crystal, symmetry, case, method, remark, result
rhombohedral graphite (C), R-3m, at 1 GPa, r²SCAN+rVV10, -, lowest optical phonon at the zone centre (negative if imaginary) 875.7 cm⁻¹
Se3SnTeZn2, "Cm, No. 8", -, r²SCAN, -, mean distance from Se to its 3 nearest neighbours 2.509 Å; mean distance from Te to its 3 nearest neighbours 2.677 Å
IrPdV, "P63/mmc, No. 194", -, HSE, -, density of states within about 0.2 eV of the Fermi level 0.507 states/eV per atom; shear modulus (Hill average) 76.01 GPa; Young's modulus (Hill average) 208.8 GPa; elastic constant C11 393.7 GPa; elastic constant C12 291.6 GPa; elastic constant C13 141.1 GPa
Cu2Ir2Pd, "C2/m, No. 12", -, GGA-PBEsol, -, density of states within about 0.4 eV of the Fermi level 0.773 states/eV per atom; highest zone-centre vibration of the computed cell 259.3 cm⁻¹; energy of mixing from Ir2Pd3 and Ir2Cu3 in the R-3m structure -37.76 meV/atom
MgSrTl2, "Fm-3m, No. 225", -, DFT-LDA, -, formation energy -0.4 eV per atom
Sc2B, P-3m1, -, RPA@r²SCAN, -, formation energy 0.0 eV per atom
BaCuGeSn2, "I4mm, No. 107", -, LAK, doubtful: it includes the strain energy of another functional's geometry, formation energy -0.3 eV per atom
AgInSe3Sr, "Cmcm, No. 63", -, HSE, -, calculated smallest direct gap 0.916 eV; hole mass (harmonic mean over directions) 0.627 m_e
RuTi2Zr2, "R-3m, No. 166", -, r²SCAN+rVV10, -, volume 18 Å³ per atom
Ga3HfRh6Zr2, "Immm, No. 71", -, SevenNet-0 (machine-learned potential), without LO-TO splitting, highest zone-center phonon frequency 182 cm⁻¹
Fe6Sc2Ta3Ti, "I4mm, No. 107", -, r²SCAN, -, net magnetic moment 0.1 μB per atom
Al2GaN2Sb, "I-4m2, No. 119", keeping the GaAl2N2As lattice, GGA-PBEsol, -, "resistivity times mean free path, ρλ (along c) 82.35 10⁻¹⁶ Ω m²"